(100)-oriented monoclinic Ba₂NiB₂O₆ surface (C2/m, No. 12), 12.3 Å slab / N12-SX / ionization potential: 4.6 eV
CsSnFBr2 (P21/m), (010) surface, 6.6 Å film / r²SCAN+D3(BJ)+SOC (remark: doubtful: the cells may differ in a second way, such as a distortion that only some of them made, so their differences needn't come from the stated change) / ionization potential: 6.0 eV
(11-20)-oriented rhombohedral ZnAlSbTe surface (R3m, No. 160), 8.7 Å slab / DFT-LDA / ionization potential: 5.2 eV
Sr2SbSnP (P21/m), (010) surface, 17.6 Å film / HISS / ionization potential: 4.1 eV
(10-11)-oriented trigonal Sn₃As₂S₆ surface (P-3, No. 147), 4.4 Å slab / r²SCAN / ionization potential: 4.7 eV
(11-20)-oriented trigonal KMnVF₆ surface (P312, No. 149), 10.9 Å slab / r²SCAN / ionization potential: 5.3 eV
monoclinic TiCl₂ (C2/m, No. 12), nanosheet, 1-layer / DFT-LDA / ionization potential: 4.8 eV
(11-20)-oriented trigonal InGa₂N₂As surface (P3m1, No. 156), 5.3 Å slab / GGA-PBEsol / ionization potential: 5.0 eV
(11-20)-oriented trigonal YInSnBr₆ surface (P312, No. 149), 7.4 Å slab / GGA-PBEsol / ionization potential: 6.1 eV
BaSrMgAs2 (Cmc21), (110) surface, 13.1 Å film / HSE / ionization potential: 3.1 eV
ZrRhAs (F-43m), (110) surface, 8.5 Å film / DFT-LDA / ionization potential: 4.2 eV
(100)-oriented monoclinic RbCuO₂ surface (C2/c, No. 15), 12.7 Å slab / r²SCAN / ionization potential: 4.5 eV
MgZn3Se3Te (P3m1), (11-20) surface, 6.2 Å film / r²SCAN / ionization potential: 5.9 eV
(010)-oriented CuMoO₄-III surface, 14.5 Å slab / r²SCAN (remark: not the ground state) / ionization potential: 6.8 eV
KF (Pm-3m), (110) surface, 9.0 Å film / LAK / ionization potential: 5.9 eV [measured: KF (Fm-3m): ionisation energy 10.44 eV (photoelectric threshold)]
(010)-oriented monoclinic CsZnInP₂ surface (C2/m, No. 12), 8.3 Å slab / HISS / ionization potential: 4.2 eV
RbK₄F₅, (110)-cut slab, slab thickness ca. 11 Å, Miller indices {321} referred to the underlying cubic lattice / SOGGA / ionization potential: 5.3 eV
(100)-oriented tetragonal RbLi₂F₃ surface (I4/mmm, No. 139), 7.7 Å slab / r²SCAN+D3(BJ)-ATM / ionization potential: 7.2 eV
(110)-oriented tetragonal SrGeN₂ surface (I-42d, No. 122), 8.0 Å slab / TASK / ionization potential: 3.8 eV
Sn₂PtS₅Se, nanosheet / HSE12 (remark: doubtful) / ionization potential: 7.1 eV
ZnSnSbBi (R3m), (11-20) surface, 4.5 Å film / GGA-PBEsol / ionization potential: 4.6 eV
(100)-oriented monoclinic Ba₂Si₃O₈ surface (P2₁/c, No. 14), 12.4 Å slab / HSEsol / ionization potential: 6.5 eV
orthorhombic MgSn₂O₃ (Pmmn, No. 59), nanosheet, 1-layer / rVV10 / ionization potential: 5.4 eV
(101)-oriented tetragonal Cs₂TeI₄ surface (I4/mmm, No. 139), 6.4 Å slab / HSE / ionization potential: 5.6 eV
Cd₃Zn₂S₅, (100)-cut slab, around 8 Å thick, {110} surface in the parent cubic setting, substitutional O on the outermost S sites / r²SCAN / ionization potential: 5.6 eV
(100)-oriented monoclinic CaTiF₆ surface (C2/m, No. 12), 12.3 Å slab / HSE / ionization potential: 10.8 eV
monoclinic PdSeO₃ (C2/m, No. 12), nanosheet, 1-layer / HISS / ionization potential: 6.7 eV
(11-20)-oriented trigonal Ta₂VO₆ surface (P-31m, No. 162), 10.3 Å slab / r²SCAN / ionization potential: 4.5 eV
(101)-oriented tetragonal FeIn₂Se₄ surface (I-42m, No. 121), 10.3 Å slab / r²SCAN / ionization potential: 5.2 eV
(10-11)-oriented rhombohedral RbBS₂ surface (R-3c, No. 167), 11.2 Å slab / MS1 / ionization potential: 5.1 eV
(110)-oriented tetragonal Sr₄CaTe₅ surface (I4/mmm, No. 139), 9.8 Å slab / HSE / ionization potential: 5.0 eV
(100)-oriented orthorhombic WTi₂VO₈ surface (Cmmm, No. 65), 9.8 Å slab / r²SCAN (remark: not the ground state) / ionization potential: 5.2 eV